Compound, Symmetry, Case, Method, Remark, Result
Sb₃AsO₆, P1̄, window: 120 400, r²SCAN+rVV10, -, wavenumber of the most intense Raman band in the 120–400 cm⁻¹ region 337 cm⁻¹; differential Raman cross-section per unit volume of the most intense peak between 120 and 400 cm⁻¹ 787.6 10⁻⁹ per cm and steradian; differential Raman cross-section per unit volume summed over all non-LO lines between 120 and 400 cm⁻¹ 1475.9 10⁻⁹ per cm and steradian; Raman area ratio A_peak/A_total (strongest peak within 120–400 cm⁻¹ over full spectrum) 30 %; maximum phonon frequency ω_max at the Gamma point (no NAC) 841 cm⁻¹
KInF3, P-1, -, r2SCAN, with a line 98% as strong at 140 cm⁻¹, wavenumber of the most intense Raman band in the 120–400 cm⁻¹ region 178 cm⁻¹
Li₂TiTeO₆, Pnn2, -, r²SCAN+rVV10, with a line 98% as strong at 298 cm⁻¹, wavenumber of the most intense Raman band in the 120–400 cm⁻¹ region 253 cm⁻¹
LiTaO3, Pnna, -, r2SCAN, with a line 97% as strong at 228 cm⁻¹, wavenumber of the most intense Raman band in the 120–400 cm⁻¹ region 162 cm⁻¹
orthorhombic CaZrO3, Pnma, -, r2SCAN, with a line 92% as strong at 366 cm⁻¹, wavenumber of the most intense Raman band in the 120–400 cm⁻¹ region 263 cm⁻¹
KNaSc₂O₄, R3̄m, window: 120 400, PBEsol, -, wavenumber of the most intense Raman band in the 120–400 cm⁻¹ region 376 cm⁻¹; differential Raman cross-section per unit volume of the most intense peak between 120 and 400 cm⁻¹ 152.5 10⁻⁹ per cm and steradian; differential Raman cross-section per unit volume summed over all non-LO lines between 120 and 400 cm⁻¹ 153.4 10⁻⁹ per cm and steradian; Raman area ratio A_peak/A_total (strongest peak within 120–400 cm⁻¹ over full spectrum) 81 %; maximum phonon frequency ω_max at the Gamma point (no NAC) 604 cm⁻¹
CsNaTiO3, Cmcm, window: 120 400, r2SCAN, -, wavenumber of the most intense Raman band in the 120–400 cm⁻¹ region 276 cm⁻¹; differential Raman cross-section per unit volume of the most intense peak between 120 and 400 cm⁻¹ 56.1 10⁻⁹ per cm and steradian; differential Raman cross-section per unit volume summed over all non-LO lines between 120 and 400 cm⁻¹ 192.9 10⁻⁹ per cm and steradian; Raman area ratio A_peak/A_total (strongest peak within 120–400 cm⁻¹ over full spectrum) 15 %; maximum phonon frequency ω_max at the Gamma point (no NAC) 806 cm⁻¹
LiIO₂F₂, P2₁, -, r²SCAN+rVV10, with a line 93% as strong at 336 cm⁻¹, wavenumber of the most intense Raman band in the 120–400 cm⁻¹ region 123 cm⁻¹
BaIn₂Cl₆, R3̄, window: 120 400, PBEsol, -, wavenumber of the most intense Raman band in the 120–400 cm⁻¹ region 165 cm⁻¹; differential Raman cross-section per unit volume of the most intense peak between 120 and 400 cm⁻¹ 302.0 10⁻⁹ per cm and steradian; differential Raman cross-section per unit volume summed over all non-LO lines between 120 and 400 cm⁻¹ 781.6 10⁻⁹ per cm and steradian; integrated intensity of the strongest Raman peak between 120 and 400 cm⁻¹ relative to the total above 50 cm⁻¹ (LO modes excluded) 29 %; maximum phonon frequency ω_max at the Gamma point (no NAC) 315 cm⁻¹
RbPaCl₆, R3̄, -, r²SCAN+rVV10, with a line 94% as strong at 137 cm⁻¹, wavenumber of the most intense Raman band in the 120–400 cm⁻¹ region 341 cm⁻¹
TiO(SO4), P212121, window: 120 400, r²SCAN+rVV10, with a line 82% as strong at 202 cm⁻¹, wavenumber of the most intense Raman band in the 120–400 cm⁻¹ region 289 cm⁻¹